DFT results

AuSnSb in Pmn2_1 by PBEsol => bulk elastic modulus 79 GPa
marcasite iridium pernitride by PBEsol => lowest zone-center optical phonon frequency (negative if imaginary) 172.5 1/cm
Ca2La2O2S3 in C2/m by r2SCAN (remark: without LO-TO splitting) => maximum zone-center phonon frequency (no LO-TO splitting) 542 1/cm
Zn2SSe in P3m1, at 1 GPa by PBEsol (remark: without LO-TO splitting) => maximum zone-center phonon frequency (no LO-TO splitting) 310 1/cm